Relaxed structures from a DFT study of an O vacancy near the interface of amorphous ZrO2 on amorphous Al2O3

They can include metastable forms and reference structures, such as a clean host or a free molecule. Learned potentials proposed many of the starting structures, and made any amorphous part.

A periodic cell (Al52O157Zr40), relaxed in r2SCAN:
249
Lattice="11 0 0 0 11 0 0 0 23.5601" pbc="T T T"
O 0.724 4.524 0.117
Zr 0.019 6.554 0.208
Zr 1.121 9.495 0.318
Zr 4.629 2.262 0.442
O 2.321 0.164 0.465
O 9.613 3.098 0.523
O 3.855 5.372 0.479
O 6.958 7.188 0.515
Zr 8.113 1.793 0.788
O 9.866 8.162 1.018
Zr 7.92 8.885 1.045
Zr 4.429 10.009 1.018
O 8.541 10.91 1.3
O 1.373 7.648 1.443
O 4.333 7.74 1.422
O 0.865 1.95 1.615
O 7.454 4.948 1.591
O 6.224 9.803 1.79
Zr 5.419 5.762 1.906
O 4.288 1.034 1.971
O 4.994 3.642 2.034
O 10.213 5.768 2.095
Zr 0.012 3.8 2.181
O 0.565 9.977 2.236
O 6.907 1.601 2.488
O 3.15 9.81 2.587
Zr 2.025 0.6 2.731
Zr 10.642 8.168 2.941
O 1.669 4.33 3.022
O 8.46 9.004 3.099
Zr 2.989 7.876 3.239
O 6.693 6.725 3.33
Zr 8.334 5.354 3.409
O 3.99 6.095 3.388
Zr 7.377 10.807 3.438
Zr 5.193 2.321 3.6
O 9.535 3.6 3.624
O 1.228 7.068 3.953
O 3.319 1.5 4.109
O 9.058 0.716 4.17
O 6.966 3.931 4.203
O 9.436 7.007 4.315
O 0.964 0.754 4.435
O 6.072 9.607 4.493
Zr 2.754 4.897 4.599
O 4.439 3.793 4.776
O 10.973 9.043 4.827
Zr 7.477 7.98 4.855
O 6.537 1.407 5.034
Zr 8.351 2.503 5.028
O 3.472 8.473 5.054
Zr 10.39 10.835 5.505
O 1.798 3.328 5.563
O 7.564 6.004 5.647
O 8.522 9.606 5.707
Zr 0.148 7.15 5.791
Zr 2.365 1.374 5.954
Zr 5.851 4.76 6.012
O 1.696 5.827 6.11
Zr 4.769 9.443 6.216
O 10.05 1.921 6.265
O 10.222 5.364 6.335
O 4.214 0.459 6.37
O 4.195 5.872 6.444
O 6.465 8.29 6.64
O 7.797 3.522 6.699
O 1.326 10.826 6.732
Zr 0.729 4.113 7.119
O 5.058 3.303 7.301
O 1.03 8.032 7.398
Zr 8.499 5.354 7.51
Zr 5.762 1.423 7.611
Zr 7.856 9.543 7.644
O 9.964 10.439 7.586
O 7.772 0.78 7.663
Zr 2.889 6.799 7.787
O 1.658 2.319 7.881
O 6.489 5.407 7.945
O 8.963 7.518 7.87
O 3.665 8.79 7.995
O 5.856 10.306 8.002
Zr 9.544 1.54 8.232
O 10.055 3.658 8.307
Zr 0.795 9.841 8.408
O 1.296 5.421 8.521
O 4.096 1.074 8.959
Zr 5.305 4.344 9.171
O 6.283 2.529 9.412
O 4.317 6.216 9.436
O 0.035 0.755 9.531
O 3.409 3.679 9.58
O 8.662 5.5 9.578
O 8.478 9.478 9.632
Zr 4.348 10.104 9.565
Zr 2.259 1.826 9.766
O 2.203 10.506 9.795
Zr 9.446 7.495 9.916
O 0.112 8.684 10.021
O 9.007 2.219 10.095
O 5.806 8.598 10.222
Zr 9.932 4.076 10.317
Zr 2.368 5.351 10.281
O 2.348 7.425 10.502
O 1.038 3.644 10.557
O 5.836 0.059 10.785
O 10.621 6.013 11.065
Zr 4.406 7.414 11.126
Zr 5.572 2.008 11.232
Zr 7.282 9.695 11.231
O 5.451 4.155 11.387
Zr 10.175 0.962 11.455
O 3.622 1.698 11.484
O 3.675 9.326 11.475
O 8.357 7.764 11.566
Zr 1.561 9.052 11.553
O 1.216 1.477 11.863
O 8.243 0.419 11.99
O 10.172 3.019 12.164
Al 0.957 3.282 12.34
O 10.907 10.149 12.286
O 3.428 5.819 12.376
O 5.943 6.701 12.403
Al 10.72 6.204 12.801
Al 2.704 1.237 12.948
Al 5.196 5.171 12.863
O 6.469 2.058 13.04
O 0.98 7.484 13.036
Al 7.488 7.283 13.074
O 0.814 4.875 13.249
O 7.092 9.088 13.211
O 2.091 10.454 13.441
O 8.977 6.004 13.475
Al 8.105 1.335 13.564
O 2.254 2.933 13.58
Al 2.454 6.633 13.698
O 4.232 0.626 13.827
O 9.875 0.873 13.818
O 6.558 4.51 14.02
Al 0.298 10.701 14.031
O 3.482 8.085 14.125
Al 8.279 4.551 14.339
Al 3.584 9.966 14.415
Al 5.627 1.444 14.461
O 8.651 2.852 14.465
O 4.546 5.644 14.607
O 7.057 0.419 14.799
Al 1.584 4.098 14.863
O 6.806 7.255 14.915
Al 6.865 9.643 14.853
O 0.883 1.196 15.097
Al 10.264 2.159 15.096
Al 4.888 7.432 15.099
O 2.048 5.832 15.271
O 5.169 9.394 15.337
O 10.757 9.675 15.38
O 10.865 3.86 15.501
Al 5.5 4.451 15.458
O 5.273 2.67 15.714
O 8.191 9.162 15.917
O 8.401 5.201 16.024
O 3.127 10.798 15.965
Al 8.182 7.329 16.123
Al 2.209 1.33 16.229
O 2.419 3.183 16.19
O 9.974 7.075 16.297
O 9.652 1.244 16.49
Al 10.27 5.201 16.623
Al 9.302 10.435 16.564
Al 0.046 8.467 16.651
O 4.277 7.204 16.766
Al 2.332 6.275 16.998
O 5.869 4.861 17.146
O 1.624 7.941 17.32
Al 4.279 10.284 17.252
Al 5.551 2.3 17.489
O 7.272 2.852 17.641
Al 7.653 4.702 17.61
O 0.726 5.557 17.554
O 5.38 0.605 17.698
O 7.34 7.078 17.675
O 8.036 0.026 17.818
Al 8.581 1.689 17.783
O 10.342 9.683 17.812
O 2.498 1.516 17.939
Al 5.572 7.523 17.933
Al 2.526 3.36 17.983
O 9.563 4.409 18.122
O 3.172 5.139 18.11
O 5.477 9.237 18.101
O 2.917 10.065 18.423
O 4.39 3.11 18.613
Al 4.864 4.925 18.685
Al 6.745 10.319 18.774
Al 2.071 8.649 18.892
O 1.11 3.534 19.098
Al 0.145 5.065 19.228
O 7.617 5.143 19.341
O 5.276 6.552 19.333
O 9.22 2.055 19.355
Al 10.635 10.362 19.434
Al 2.615 0.511 19.476
Al 7.994 7.019 19.457
O 9.722 6.911 19.646
O 7.578 8.905 19.588
O 0.792 0.635 19.716
Al 8.804 3.837 19.814
O 0.646 8.99 19.869
O 1.086 6.245 20.227
O 3.018 7.918 20.161
O 6.652 0.428 20.251
Al 0.886 2.314 20.369
O 2.653 2.018 20.478
O 5.272 4.422 20.457
Al 3.892 3.212 20.637
Al 10.969 7.566 20.647
O 9.397 10.743 20.593
Al 8.237 1.246 20.686
O 10.247 4.247 20.748
O 3.694 10.664 20.758
O 7.754 2.993 20.97
Al 2.666 6.323 21.031
Al 5.761 6.076 21.124
O 7.243 7.045 21.134
Al 7.203 8.785 21.308
Al 3.932 8.914 21.346
Al 5.24 0.308 21.441
O 2.913 4.548 21.356
O 5.008 2.22 21.594
O 5.612 9.4 21.651
Al 6.344 3.447 21.818
O 4.364 6.947 21.877
O 0.397 2.414 22.088
O 0.068 8.084 22.341
Al 9.447 10.624 22.368
O 8.424 1.042 22.455
O 6.452 5.07 22.499
Al 10.332 3.868 22.574
O 8.302 9.296 22.579
O 2.013 6.416 22.747
O 9.394 5.509 22.934
O 3.139 8.893 23.027
O 0.022 10.953 23.031
Al 2.49 4.563 23.142
O 5.116 0.363 23.222
Al 1.26 1.548 23.448
O 2.756 2.79 23.418
O 6.555 2.731 23.477
Al 7.735 5.694 23.53
Al 3.523 7.095 23.512

A periodic cell (Al52O157Zr40), relaxed in r2SCAN:
249
Lattice="11 0 0 0 11 0 0 0 23.5601" pbc="T T T"
O 0.696 4.507 0.139
Al 3.267 7.132 0.082
Zr 0.009 6.556 0.159
Zr 4.617 2.253 0.424
Zr 1.102 9.463 0.383
O 9.601 3.088 0.518
O 3.713 5.407 0.547
O 7.072 7.252 0.501
O 2.303 0.145 0.574
Zr 8.119 1.78 0.823
Zr 4.474 9.979 1.042
O 10.087 8.283 1.053
Zr 8.027 8.912 1.079
O 1.657 7.544 1.266
O 4.368 7.768 1.411
O 8.595 10.927 1.41
O 7.426 4.98 1.59
O 0.846 1.938 1.666
O 6.301 9.817 1.773
Zr 5.339 5.784 1.874
O 4.327 1.071 1.991
O 4.992 3.665 1.996
O 10.214 5.86 2.111
Zr 10.995 3.802 2.162
O 0.763 9.797 2.396
O 6.949 1.606 2.577
O 3.331 9.865 2.71
Zr 2.083 0.591 2.768
O 1.61 4.316 3.074
Zr 10.639 8.036 3.059
O 8.491 8.937 3.125
Zr 2.966 7.923 3.248
Zr 8.272 5.332 3.402
O 3.932 6.137 3.373
O 6.639 6.704 3.363
Zr 7.405 10.781 3.474
Zr 5.18 2.38 3.588
O 9.482 3.593 3.571
O 1.25 7.042 3.91
O 3.304 1.577 4.127
O 9.079 0.724 4.19
O 6.925 3.907 4.21
O 9.382 6.947 4.391
O 0.983 0.738 4.472
O 6.041 9.551 4.469
Zr 2.646 5.003 4.614
O 4.388 3.907 4.691
Zr 7.45 7.942 4.871
Zr 8.349 2.49 5.019
O 10.903 8.954 4.963
O 6.496 1.403 5.112
O 3.423 8.389 5.153
Zr 10.408 10.825 5.521
O 1.807 3.395 5.644
O 8.461 9.671 5.644
O 7.506 5.965 5.681
Zr 2.345 1.405 5.984
Zr 5.799 4.751 5.98
Zr 10.884 7.151 6.074
O 1.582 5.92 6.176
Zr 4.764 9.434 6.166
O 4.157 0.406 6.305
O 10.04 1.955 6.275
O 10.18 5.172 6.283
O 4.139 5.908 6.455
O 7.709 3.454 6.703
O 6.5 8.297 6.667
O 1.309 10.853 6.78
O 4.872 3.24 7.181
Zr 0.726 4.118 7.208
Zr 5.754 1.4 7.454
Zr 8.476 5.255 7.512
O 1.092 8.086 7.461
O 7.79 0.796 7.628
O 9.353 7.352 7.619
Zr 7.819 9.676 7.583
O 9.936 10.45 7.585
Zr 2.857 6.901 7.708
O 1.57 2.321 7.917
O 6.416 5.303 7.959
O 3.75 8.743 7.983
O 5.831 10.344 7.951
Zr 9.558 1.597 8.245
O 9.983 3.733 8.416
Zr 0.765 9.872 8.463
O 1.534 5.427 8.551
O 3.99 1 8.91
Zr 5.112 4.211 9.031
O 6.181 2.402 9.227
O 4.111 6.051 9.436
O 0.022 0.744 9.528
O 8.592 5.62 9.537
O 8.396 9.289 9.511
Zr 4.322 10.04 9.573
Zr 2.233 1.783 9.8
O 3.237 3.631 9.758
Zr 9.468 7.46 9.924
O 2.198 10.422 9.857
O 0.065 8.707 10.045
O 8.935 2.152 10.114
O 5.808 8.507 10.168
O 2.275 7.392 10.255
Zr 2.151 5.321 10.493
O 0.862 3.694 10.645
Zr 9.579 4.059 10.559
O 5.828 10.967 10.731
Zr 5.586 1.922 11.126
O 5.597 4.062 11.071
O 10.623 6.03 11.091
Zr 4.546 7.23 11.095
Zr 7.291 9.625 11.212
Zr 10.181 0.87 11.466
O 3.667 1.605 11.473
O 3.692 9.074 11.471
O 8.507 7.87 11.645
Zr 1.573 8.934 11.565
O 1.242 1.448 11.804
O 8.231 0.333 11.959
Al 6.833 4.773 12.105
O 3.254 5.935 12.205
O 6.246 6.515 12.15
O 10.112 2.817 12.25
O 10.947 10.108 12.288
Al 0.856 3.19 12.377
Al 2.717 1.228 12.94
O 6.476 2.1 12.938
Al 10.791 6.253 12.854
O 1.13 7.452 13.019
Al 7.55 7.313 13.123
O 0.725 4.793 13.221
O 6.943 9.073 13.178
O 2.109 10.472 13.403
Al 8.116 1.361 13.515
O 2.202 2.895 13.563
O 9.119 6.192 13.643
O 4.237 0.651 13.848
O 9.842 0.79 13.836
Al 2.763 6.596 13.807
O 6.723 4.648 13.954
Al 0.319 10.679 14.045
O 3.543 8.195 14.166
Al 8.447 4.573 14.322
Al 5.625 1.533 14.414
Al 3.57 10.013 14.432
O 8.648 2.832 14.489
O 4.425 5.894 14.645
O 7.044 0.473 14.717
Al 1.539 4.085 14.848
Al 6.855 9.71 14.832
O 6.805 7.295 14.924
O 0.851 1.19 15.102
Al 10.235 2.125 15.108
Al 5.483 4.655 15.224
Al 4.917 7.552 15.197
O 1.982 5.824 15.26
O 5.192 9.49 15.44
O 10.793 9.65 15.388
O 5.257 2.878 15.509
O 10.818 3.857 15.492
O 8.213 9.197 15.843
O 8.43 5.223 16.032
O 3.028 10.757 15.958
Al 8.189 7.357 16.134
Al 2.187 1.316 16.239
O 2.381 3.177 16.18
O 9.97 7.097 16.381
O 9.622 1.225 16.507
Al 9.318 10.428 16.549
Al 10.253 5.205 16.644
Al 0.061 8.469 16.676
O 4.319 7.375 16.866
O 5.859 4.893 17.042
Al 2.275 6.259 16.995
Al 4.346 10.317 17.16
O 5.259 0.785 17.297
Al 5.491 2.457 17.282
O 1.629 7.93 17.329
O 7.242 2.853 17.538
Al 7.625 4.653 17.538
O 0.722 5.52 17.552
O 7.343 7.185 17.704
Al 8.495 1.655 17.762
O 10.348 9.702 17.815
O 8.018 10.975 17.828
O 2.466 1.532 17.947
Al 2.527 3.376 17.968
Al 5.6 7.655 18.023
O 9.588 4.375 18.133
O 3.183 5.178 18.081
O 5.551 9.388 18.204
O 2.99 10.072 18.399
O 4.397 3.164 18.572
Al 4.893 4.987 18.621
Al 2.135 8.66 18.87
Al 6.922 10.214 18.934
O 1.151 3.54 19.138
Al 0.144 5.044 19.229
O 9.114 2.059 19.332
O 7.603 5.114 19.265
O 5.302 6.589 19.365
Al 10.68 10.374 19.428
Al 2.666 0.499 19.456
Al 7.997 6.95 19.478
O 9.728 6.85 19.664
O 7.662 8.825 19.736
O 0.838 0.63 19.752
Al 8.807 3.838 19.791
O 0.678 8.984 19.835
O 1.118 6.239 20.167
O 3.044 7.917 20.157
O 6.678 0.425 20.274
Al 0.974 2.305 20.396
O 5.326 4.431 20.442
O 2.729 1.998 20.475
Al 3.958 3.213 20.577
Al 0.002 7.551 20.6
O 9.428 10.78 20.575
Al 8.241 1.279 20.724
O 10.247 4.24 20.749
O 3.726 10.631 20.768
Al 2.683 6.309 21.005
O 7.82 3.046 21.066
Al 5.688 6.072 21.184
O 7.248 6.932 21.196
O 2.964 4.524 21.343
Al 5.253 0.284 21.45
Al 7.224 8.668 21.442
Al 3.941 8.875 21.389
O 5.045 2.22 21.591
O 5.642 9.358 21.705
Al 6.355 3.457 21.851
O 4.3 6.95 21.941
O 0.416 2.402 22.1
O 0.039 8.069 22.302
Al 9.496 10.619 22.331
O 8.43 1.002 22.491
Al 10.315 3.847 22.558
O 6.332 5.062 22.609
O 8.381 9.282 22.61
O 1.925 6.349 22.653
O 9.379 5.497 22.944
O 3.085 8.922 23.04
Al 2.46 4.544 23.112
O 0.034 10.954 23.078
O 5.087 0.352 23.228
O 2.733 2.772 23.433
Al 1.244 1.527 23.493
O 6.563 2.696 23.505
Al 7.711 5.706 23.517

A periodic cell (Al52O157Zr40, charge +2), relaxed in r2SCAN:
249
Lattice="11 0 0 0 11 0 0 0 23.5601" pbc="T T T"
O 0.697 4.505 0.102
Zr 0.01 6.533 0.19
Zr 1.109 9.47 0.291
O 2.313 0.146 0.488
Zr 4.601 2.259 0.454
O 9.583 3.09 0.513
O 3.85 5.361 0.491
O 6.93 7.151 0.532
Zr 8.081 1.798 0.786
O 9.851 8.148 0.998
Zr 7.905 8.837 1.001
Zr 4.406 10.005 1.022
O 1.349 7.641 1.441
O 4.304 7.743 1.437
O 8.482 10.909 1.359
O 0.816 1.913 1.607
O 7.446 4.929 1.589
O 6.211 9.754 1.762
Zr 5.418 5.764 1.901
O 4.311 1.03 1.994
O 4.985 3.647 2.07
Zr 10.96 3.76 2.139
O 10.187 5.743 2.086
O 0.567 9.96 2.227
O 6.941 1.633 2.592
Zr 2.005 0.594 2.725
O 3.179 9.822 2.662
O 1.674 4.286 2.903
Zr 10.643 8.165 2.909
O 8.475 8.963 3.079
Zr 2.998 7.892 3.274
Zr 7.418 10.768 3.326
Zr 8.347 5.352 3.384
O 3.979 6.112 3.387
O 6.705 6.709 3.356
Zr 5.174 2.343 3.634
O 9.523 3.581 3.625
O 1.24 7.028 3.922
O 3.271 1.577 4.093
O 6.98 3.965 4.242
O 8.982 0.685 4.264
O 9.47 6.989 4.328
O 0.946 0.745 4.433
Zr 2.701 4.856 4.459
O 6.107 9.662 4.484
O 4.415 3.844 4.795
O 0.022 9.047 4.797
Zr 7.51 7.971 4.871
Zr 8.342 2.509 5.062
O 3.46 8.404 5.171
O 6.426 1.595 5.27
O 1.697 3.359 5.523
Zr 10.397 10.82 5.519
O 7.599 6.027 5.705
O 8.607 9.515 5.747
Zr 0.191 7.17 5.752
Zr 2.337 1.41 5.942
Zr 5.89 4.758 6.017
O 1.804 5.859 6.061
Zr 4.821 9.516 6.155
O 4.18 0.485 6.341
O 10.07 1.93 6.266
O 4.358 6.032 6.417
O 10.319 5.436 6.466
O 6.48 8.337 6.635
O 1.332 10.858 6.748
O 7.855 3.551 6.755
Zr 0.86 4.178 7.157
O 5 3.368 7.322
O 1.099 8.056 7.352
Zr 5.805 1.473 7.497
Zr 8.511 5.398 7.541
Zr 3.03 6.932 7.549
O 7.815 0.791 7.632
O 9.988 10.455 7.609
Zr 7.876 9.567 7.654
O 1.751 2.392 7.872
O 8.959 7.529 7.918
O 6.496 5.415 7.998
O 3.734 8.804 7.988
O 5.862 10.371 7.957
Zr 9.584 1.562 8.214
O 10.216 3.689 8.38
Zr 0.819 9.853 8.411
O 1.682 5.518 8.501
O 4.097 1.103 8.942
Zr 5.284 4.338 9.172
O 6.28 2.527 9.362
O 4.131 6.174 9.43
O 0.087 0.797 9.521
Zr 4.378 10.161 9.535
O 8.667 5.499 9.617
O 8.515 9.495 9.643
Zr 2.287 1.813 9.779
O 3.385 3.681 9.752
O 2.233 10.493 9.794
Zr 9.479 7.506 9.921
O 0.152 8.689 10.019
O 9.001 2.211 10.084
O 5.824 8.571 10.161
Zr 9.878 4.05 10.348
Zr 2.277 5.321 10.406
O 1.032 3.656 10.595
O 2.339 7.387 10.623
O 5.86 0.033 10.771
O 10.725 5.995 11.01
Zr 4.455 7.468 11.089
Zr 5.588 1.999 11.194
Zr 7.32 9.697 11.234
O 5.532 4.144 11.35
Zr 10.186 0.938 11.451
O 3.646 1.633 11.487
O 3.7 9.307 11.465
O 8.391 7.747 11.554
Zr 1.567 9.056 11.583
O 1.225 1.459 11.866
O 8.256 0.413 11.976
O 10.166 3.003 12.18
O 3.472 5.763 12.269
O 10.909 10.135 12.272
Al 0.938 3.228 12.376
O 5.959 6.713 12.351
Al 5.25 5.156 12.817
Al 10.75 6.193 12.768
Al 2.719 1.21 12.958
O 6.466 2.033 13.01
O 0.994 7.476 13.029
Al 7.517 7.261 13.062
O 0.903 4.887 13.172
O 7.155 9.074 13.185
O 9.019 5.954 13.418
O 2.097 10.418 13.43
Al 8.109 1.326 13.56
O 2.263 2.91 13.577
Al 2.47 6.567 13.668
O 4.224 0.607 13.845
O 9.889 0.862 13.797
O 6.581 4.502 13.986
O 3.487 8.031 14.032
Al 0.303 10.684 14.04
Al 8.299 4.531 14.325
Al 5.628 1.431 14.446
Al 3.606 9.927 14.41
O 8.652 2.83 14.461
O 4.548 5.619 14.527
O 7.061 0.407 14.779
Al 6.883 9.633 14.82
Al 1.616 4.067 14.877
O 6.844 7.204 14.863
Al 4.903 7.417 15.039
O 0.896 1.171 15.09
Al 10.269 2.14 15.094
O 5.192 9.318 15.202
O 2.067 5.798 15.252
O 10.877 3.856 15.446
Al 5.505 4.442 15.424
O 10.753 9.656 15.37
O 5.279 2.661 15.691
O 8.184 9.146 15.904
O 8.413 5.182 16.003
O 3.139 10.747 15.974
Al 8.185 7.316 16.108
Al 2.215 1.293 16.236
O 2.429 3.144 16.191
O 9.976 7.062 16.276
O 9.656 1.228 16.485
Al 10.273 5.192 16.602
Al 0.045 8.452 16.645
Al 9.29 10.418 16.564
O 4.283 7.174 16.705
Al 2.344 6.266 16.981
O 5.862 4.844 17.117
O 1.626 7.928 17.317
Al 4.212 10.331 17.344
Al 5.551 2.308 17.477
O 0.733 5.542 17.525
O 7.272 2.846 17.619
Al 7.651 4.692 17.587
O 7.324 7.066 17.647
O 5.371 0.613 17.725
O 8.021 0.017 17.803
Al 8.574 1.678 17.772
O 10.336 9.668 17.803
O 2.514 1.486 17.945
Al 5.554 7.52 17.896
Al 2.539 3.34 17.981
O 9.567 4.403 18.108
O 3.172 5.13 18.097
O 5.439 9.239 18.058
O 2.861 10.059 18.468
O 4.387 3.105 18.609
Al 4.865 4.921 18.67
Al 6.713 10.326 18.752
Al 2.035 8.622 18.906
O 1.114 3.52 19.077
Al 0.147 5.045 19.197
O 7.602 5.127 19.321
O 5.27 6.556 19.31
O 9.188 2.05 19.352
Al 7.961 7.01 19.439
Al 10.617 10.357 19.423
Al 2.577 0.508 19.513
O 9.687 6.912 19.637
O 7.527 8.899 19.563
O 0.759 0.641 19.722
Al 8.792 3.83 19.805
O 0.616 8.982 19.877
O 1.064 6.234 20.216
O 2.997 7.906 20.172
O 6.633 0.422 20.257
Al 0.856 2.326 20.367
O 2.627 2.021 20.493
O 5.258 4.421 20.451
Al 3.877 3.209 20.635
Al 10.937 7.549 20.636
O 9.368 10.736 20.576
Al 8.214 1.243 20.689
O 10.254 4.219 20.727
O 3.674 10.661 20.778
O 7.761 2.996 21.001
Al 2.642 6.311 21.032
Al 5.741 6.075 21.116
O 7.224 7.043 21.13
Al 7.178 8.787 21.285
O 2.899 4.54 21.366
Al 3.917 8.904 21.35
Al 5.224 0.304 21.451
O 4.99 2.22 21.606
O 5.594 9.397 21.672
Al 6.325 3.445 21.815
O 4.349 6.943 21.882
O 0.37 2.392 22.092
O 0.058 8.065 22.335
Al 9.442 10.609 22.337
O 8.406 1.017 22.472
Al 10.314 3.853 22.549
O 6.426 5.064 22.499
O 8.287 9.287 22.568
O 2 6.402 22.758
O 9.378 5.492 22.919
O 3.12 8.886 23.037
O 0.006 10.934 23.029
Al 2.474 4.551 23.149
O 5.097 0.366 23.238
Al 1.241 1.526 23.441
O 2.728 2.776 23.439
O 6.53 2.732 23.497
Al 7.721 5.666 23.516
Al 3.512 7.084 23.517

A periodic cell (Al52O157Zr40, charge +1, net moment 1 μB), relaxed in r2SCAN:
249
Lattice="11 0 0 0 11 0 0 0 23.5601" pbc="T T T"
O 0.691 4.502 0.136
Al 3.268 7.128 0.081
Zr 0.007 6.55 0.158
Zr 4.611 2.255 0.426
Zr 1.1 9.457 0.374
O 9.598 3.085 0.519
O 3.715 5.403 0.548
O 7.055 7.236 0.52
O 2.304 0.14 0.572
Zr 8.115 1.781 0.82
Zr 4.468 9.977 1.034
O 10.078 8.275 1.05
Zr 8.022 8.896 1.074
O 1.644 7.54 1.281
O 4.362 7.769 1.409
O 8.576 10.924 1.428
O 7.434 4.97 1.588
O 0.839 1.926 1.663
O 6.295 9.803 1.766
Zr 5.351 5.787 1.864
O 4.332 1.071 1.992
O 4.997 3.668 1.999
O 10.211 5.85 2.113
Zr 10.993 3.787 2.151
O 0.765 9.792 2.392
O 6.959 1.616 2.597
O 3.336 9.864 2.713
Zr 2.084 0.584 2.761
O 1.625 4.307 3.038
Zr 10.649 8.03 3.047
O 8.494 8.929 3.123
Zr 2.967 7.926 3.245
Zr 8.29 5.33 3.39
O 3.941 6.146 3.367
O 6.648 6.689 3.375
Zr 7.409 10.775 3.436
Zr 5.18 2.383 3.588
O 9.49 3.581 3.572
O 1.255 7.026 3.921
O 3.31 1.569 4.127
O 9.058 0.702 4.222
O 6.944 3.914 4.22
O 9.398 6.946 4.392
O 0.982 0.727 4.464
O 6.062 9.572 4.477
Zr 2.651 4.997 4.57
O 4.397 3.916 4.685
Zr 7.464 7.939 4.872
Zr 8.354 2.489 5.021
O 10.933 8.948 4.952
O 6.472 1.445 5.157
O 3.43 8.39 5.159
Zr 10.418 10.806 5.519
O 1.813 3.389 5.613
O 7.535 5.971 5.698
O 8.507 9.61 5.674
Zr 2.343 1.401 5.967
Zr 5.817 4.766 5.963
Zr 10.92 7.14 6.05
O 1.616 5.91 6.162
Zr 4.773 9.442 6.156
O 4.152 0.415 6.333
O 10.069 1.953 6.271
O 10.208 5.172 6.293
O 4.176 5.926 6.452
O 7.755 3.453 6.72
O 6.498 8.3 6.667
O 1.311 10.847 6.779
O 4.891 3.263 7.173
Zr 0.774 4.122 7.182
Zr 5.777 1.416 7.42
Zr 8.491 5.263 7.512
O 1.104 8.079 7.451
O 7.802 0.786 7.599
Zr 7.822 9.665 7.586
O 9.944 10.449 7.596
Zr 2.888 6.905 7.678
O 9.374 7.321 7.666
O 1.627 2.326 7.906
O 6.44 5.322 7.952
O 3.758 8.751 7.983
O 5.84 10.357 7.953
Zr 9.566 1.579 8.218
O 10.061 3.722 8.416
O 1.56 5.443 8.544
Zr 0.776 9.864 8.453
O 4.048 1.035 8.966
Zr 5.131 4.232 9.003
O 6.212 2.431 9.209
O 4.114 6.064 9.428
O 0.034 0.754 9.523
O 8.408 9.277 9.516
O 8.598 5.565 9.575
Zr 4.332 10.059 9.551
Zr 2.236 1.778 9.797
O 3.266 3.636 9.762
O 2.209 10.446 9.829
Zr 9.482 7.451 9.909
O 0.08 8.691 10.049
O 8.942 2.166 10.083
O 5.809 8.505 10.179
O 2.316 7.406 10.305
Zr 9.706 4.043 10.456
Zr 2.184 5.316 10.478
O 0.889 3.673 10.622
O 5.834 10.953 10.755
Zr 5.552 1.899 11.063
O 5.602 4.06 11.062
O 10.663 6.011 11.062
Zr 4.484 7.288 11.085
Zr 7.303 9.615 11.211
Zr 10.175 0.878 11.452
O 3.639 1.617 11.482
O 3.683 9.131 11.471
O 8.505 7.839 11.641
Zr 1.564 8.952 11.584
O 1.219 1.449 11.818
O 8.228 0.345 11.94
O 10.096 2.871 12.204
O 3.278 5.912 12.207
O 6.203 6.547 12.202
Al 6.552 4.82 12.259
O 10.929 10.113 12.28
Al 0.857 3.188 12.379
Al 10.8 6.231 12.827
Al 2.704 1.226 12.948
O 6.457 2.133 12.895
O 1.122 7.447 13.012
Al 7.555 7.324 13.128
O 0.745 4.791 13.211
O 6.976 9.082 13.184
O 2.095 10.467 13.407
Al 8.1 1.37 13.487
O 2.194 2.889 13.572
O 9.094 6.088 13.561
O 4.229 0.652 13.84
O 9.845 0.824 13.804
Al 2.764 6.582 13.803
O 6.715 4.625 14.014
Al 0.303 10.69 14.042
O 3.549 8.184 14.142
Al 5.61 1.556 14.381
Al 8.45 4.572 14.396
Al 3.571 10.01 14.428
O 8.639 2.838 14.456
O 4.437 5.882 14.642
O 7.028 0.497 14.688
Al 6.85 9.738 14.828
Al 1.531 4.085 14.853
O 6.827 7.28 14.918
O 0.836 1.19 15.109
Al 10.224 2.129 15.103
Al 4.923 7.551 15.187
Al 5.455 4.648 15.292
O 1.986 5.821 15.259
O 5.191 9.483 15.42
O 10.768 9.659 15.377
O 5.244 2.867 15.525
O 10.792 3.875 15.478
O 8.189 9.216 15.855
O 3.031 10.758 15.954
O 8.422 5.229 16.061
Al 2.177 1.312 16.243
O 2.361 3.176 16.184
Al 8.174 7.388 16.16
O 9.959 7.107 16.355
O 9.594 1.236 16.493
Al 9.306 10.437 16.56
Al 10.245 5.216 16.658
Al 0.056 8.479 16.665
O 4.318 7.37 16.853
Al 2.27 6.261 16.996
O 5.856 4.902 17.067
Al 4.331 10.314 17.174
O 5.269 0.763 17.332
Al 5.486 2.434 17.302
O 1.622 7.935 17.32
O 7.233 2.857 17.544
Al 7.621 4.657 17.568
O 0.714 5.53 17.556
O 7.334 7.183 17.716
Al 8.488 1.662 17.771
O 10.347 9.706 17.81
O 8.016 10.98 17.84
O 2.47 1.528 17.946
Al 2.523 3.372 17.972
Al 5.586 7.647 18.028
O 9.579 4.38 18.141
O 3.178 5.175 18.076
O 5.539 9.377 18.202
O 2.975 10.07 18.4
O 4.391 3.16 18.574
Al 4.88 4.981 18.64
Al 2.122 8.657 18.872
Al 6.902 10.22 18.931
O 1.144 3.538 19.134
Al 0.142 5.043 19.236
O 9.11 2.063 19.339
O 7.599 5.117 19.29
O 5.29 6.586 19.373
Al 10.672 10.375 19.428
Al 2.657 0.497 19.461
Al 7.988 6.956 19.494
O 0.83 0.632 19.746
O 9.719 6.856 19.667
O 7.645 8.83 19.736
Al 8.805 3.839 19.807
O 0.668 8.984 19.835
O 1.111 6.241 20.171
O 3.037 7.915 20.157
O 6.669 0.426 20.279
Al 0.964 2.305 20.396
O 5.317 4.427 20.448
O 2.719 1.998 20.477
Al 3.946 3.21 20.589
Al 10.995 7.553 20.604
O 9.421 10.777 20.576
Al 8.236 1.275 20.73
O 10.251 4.24 20.753
O 3.718 10.631 20.768
Al 2.675 6.309 21.009
O 7.821 3.043 21.08
Al 5.681 6.071 21.191
O 7.237 6.939 21.209
O 2.954 4.524 21.346
Al 7.211 8.677 21.442
Al 3.932 8.875 21.388
Al 5.244 0.285 21.453
O 5.037 2.22 21.599
O 5.63 9.361 21.715
Al 6.35 3.454 21.855
O 4.292 6.95 21.943
O 0.408 2.396 22.1
O 0.04 8.071 22.305
Al 9.495 10.611 22.329
O 8.426 0.992 22.497
Al 10.314 3.842 22.558
O 6.326 5.059 22.613
O 8.374 9.277 22.613
O 1.92 6.349 22.66
O 9.377 5.495 22.943
O 3.075 8.918 23.041
Al 2.457 4.542 23.117
O 0.029 10.95 23.081
O 5.084 0.355 23.231
O 2.726 2.769 23.435
Al 1.241 1.52 23.488
O 6.56 2.695 23.511
Al 7.71 5.699 23.514
